DFT results

Within r2SCAN with HSE06 band edges, Sr on Ag's site in AgBiF4 (space group P4/mmm) (in the growth that favours it most) is found to have a defect formation energy of the +1 charge state for E_F at the valence band edge of -1.11 eV and a defect formation energy of the 0 charge state for E_F at the valence band edge of 2.69 eV. P on Ge's site in Ge5Si11 (space group P1) (site 1a at 0.0 0.87 0.37) was studied in r2SCAN with HSE06 band edges (remark: further charges may be stable), where its trap level E_t − E_v (+/0) equals 1.05 eV and its trap depth E_c − E_t (+/0) equals 0.02 eV. A random solid solution of As2Te2.667Se0.333 (space group C2/m, No. 12) was studied in r2SCAN+rVV10, where its mixing energy equals 3.1 meV/atom, its symmetric Margules parameter W equals 0.052 eV per shared site, its ρ_calc equals 5.95 g cm⁻³ and its excess volume relative to Vegard's law equals 0.4 %. The (001) face of lanthanum cobaltate (space group Pnma, No. 62) (terminated by 2 O over O) was studied in DFT (r2SCAN), where its surface energy equals 1.55 J m-2.